DFT results

Crystal, Case, Theory, Remark, Nuclear quadrupole coupling constant C_Q of ¹⁷O [MHz], η (EFG)
melt-quenched amorphous InGaZnO4 (quench rate 270 K/ps), "O atom (neighbours Zn at 1.92 Å (which has 5 O), Zn at 1.97 Å (4 O), In at 2.02 Å (5 O); 3.97 Å from the defect) at an O vacancy holding one H (charge -1; as H on metal; the missing O was bonded to 1 In, 1 Ga and 1 Zn; nearest metals Zn at 1.5 Å, Ga at 2.0 Å, In at 2.8 Å, In at 3.2 Å and Ga at 3.3 Å)", LAK on r2SCAN geometries, "such values missed their lab check; a learned potential made the glass; it may ionize in a larger cell; metals trap two of the electrons, and in HSE06 such forms are almost never as stable as charge +1; the sign means little, as η is near 1", -2.30, 0.90